Calculated properties

## H abstraction from Si$_2$H$_6$* forming SiH$_3$SiH$_2$* and H* on Ru(0001) functionalized with 1.9 acac per nm², 1.59 nm² cell, acac: acetylacetonate
harmonic transition-state theory on RPBE//rev-vdW-DF2 results
remark: an adsorbate has partly split; it may split as it lands
log10 of the forward rate constant in s⁻¹ (200 °C): 12.9
log10 of the forward rate constant in s⁻¹ (300 °C): 12.9
log10 of the forward rate constant in s⁻¹ (400 °C): 13.0

## pair of neutral Li and Zr atoms in vacuum, lowest electronic state found
scalar-relativistic r²SCAN results
highest occupied orbital energy (0.8 Å apart): -4.51 eV
highest occupied orbital energy (0.9 Å apart): -4.45 eV
highest occupied orbital energy (1 Å apart): -4.35 eV
highest occupied orbital energy (1.1 Å apart): -4.26 eV
highest occupied orbital energy (1.2 Å apart): -4.14 eV
highest occupied orbital energy (1.3 Å apart): -4.01 eV

## amorphous SiO$_2$ (OH/Si = 1/6, modeled as Si$_{36}$O$_{75}$H$_6$), reaction Si-OH + H2 → Si-H + H2O of one molecule with one Si-OH bond, mean over 3 typical bonds
r²SCAN+rVV10 results
remark: barely checked against measurements; the glass is a bond-switching model; probably about 0.2 eV too low, to judge by coupled cluster on molecules
transition-state energy (relative to the free gas and the empty glass): 2.31 eV
activation barrier (from the molecule's lowest state beside the bond): 2.29 eV

## α-cristobalite SiO$_2$(101) surface with 4.9 single silanol groups per nm², intact adsorbed AlMe, coverage 0.61 per nm²
r²SCAN on r²SCAN+rVV10 geometries results
shift of the vacuum level by the adsorbate (relative to the adsorbate-free surface): 0.17 eV

## gas-phase reaction SiMe3(OCH2CF3) → SiMe3 + OCH2CF3
ωB97M(2)//PBE0-D3(BJ) results
remark: not checked against measurements
bond dissociation enthalpy at 298 K: 505.5 kJ/mol

## product complex of the gas-phase protolysis Al(CH3CH(CH3)O)(CH3)2 + HCl → Al(CH3)2Cl + CH3CH(CH3)OH, singlet
PBE0-D3(BJ)//ωB97X-D3(BJ) results
remark: not checked against measurements
enthalpy at 298 K relative to the separated reactants: -133.7 kJ/mol

## bare Si(100) slab with p(2×2) dimer buckling, Cl atom (bonded to P; one of 3 alike) of intact adsorbed PCl3, coverage 0.85 per nm²
r²SCAN on r²SCAN+rVV10 geometries results
remark: at best metastable, as a reacted form is lower; less sure, as electrons probably drifted into a level that the hole pulls down
Bader charge of Cl (with the core hole, counting its charge): 0.06 e
adsorbate's gain of Bader electrons with the core hole (which overstates the charge transfer): 0.50

## SiCl$_4$ adsorbed on Si-terminated t-MoSi$_2$(112)
detailed balance with unit sticking on r²SCAN+rVV10//rev-vdW-DF2 results
remark: the same calculation in rev-vdW-DF2 missed its lab check on binding energies
log10 of the desorption rate constant in s⁻¹ (200 °C): 11.8
log10 of the desorption rate constant in s⁻¹ (300 °C): 12.4
log10 of the desorption rate constant in s⁻¹ (400 °C): 12.8